{"compound": "Ba3In4Sn4", "space_group": "Immm", "method": "r2SCAN meta-GGA", "resistivity times mean free path along worst axis [×10⁻¹⁶ Ω m²]": 48.2}